We ran HSE on one added water molecule (whole or as two hydroxyls) in amorphous In-Ga oxide (In:Ga = 3:1) (at a site beside a void where it rests at charge 0 as two hydroxyls, with O bonded to Ga at 2.17 Å, In at 2.21 Å, In at 2.29 Å, and O bonded to In at 2.16 Å, In at 2.19 Å, In at 2.35 Å) (remark: a learned potential made the glass; not checked against measurements, and a related check on crystals missed; one site in one model) and found that its E(2 OH) − E(intact molecule) is -1.21 eV.

When one extra water molecule, undissociated or as two hydroxyl groups, in amorphous Ga-Zn oxide with Ga:Zn = 1:1 (at a site beside a void where it rests at charge 0 as two hydroxyls, with O bonded to Ga at 1.92 Å, Zn at 2.12 Å, and O bonded to Zn at 2.07 Å, Zn at 2.13 Å, Zn at 2.20 Å) is calculated with DD-PBE0 (remark: a learned potential made the glass; not checked against measurements, and a related check on crystals missed; one site in one model; includes a lasting rearrangement of the glass), the E(2 OH) − E(intact molecule) is -0.81 eV.